Formula & Symmetry & Method & G-modulus [GPa] & Young's modulus E [GPa] & expt. \\
\hline
cubic BaF2 & Fm-3m & r2SCAN & 26 & 67 & shear modulus = 25.5 GPa, Young's modulus = 65 GPa \\
Os$_{2}$HfSi & Fm-3m & r2SCAN+rVV10 & 123 & 321 & - \\
Ti$_{3}$Mn$_{3}$SnGe$_{2}$ & P-62m & r2SCAN & 53 & 136 & - \\
Hf2W3Mo2Zn & P4/mmm & r2SCAN & 102 & 262 & - \\
Sr3Mo2O7 & C2/c & r2SCAN+U & 64 & 167 & - \\
Cr$_{3}$Sb & Pm-3n & r2SCAN & 32 & 84 & - \\
ZnAl$_{2}$S$_{4}$ & I-4 & r2SCAN & 32 & 79 & - \\
Cu$_{5}$AuSn$_{2}$ & Pmm2 & r2SCAN & 35 & 96 & - \\